Within PET-MAD-S 1.6 (machine-learned potential), the Au-In compound Au2In in Amm2 ((001)-plane biaxial strain: -3%) is found to have an atomic volume of 20 Å³ per atom.
Within LDA (VWN), manganese indium tin carbide (Mn6InSnC2) in P4/mmm is found to have an average DOS within approximately ±0.2 eV of the Fermi level of 0.808 states/eV per atom, a spin polarization ratio near the Fermi energy of -40.26 % and a largest atomic spin magnetic moment of 1.157 μ_B.
Within HSE, AuI in F-43m is found to have a theoretical Eg of 0.2 eV.
Within GGA-PBEsol, SnPbGeSi in Pmm2 (+1.5% biaxial strain in the (001) plane) is found to have an atomic volume of 30 Å³ per atom.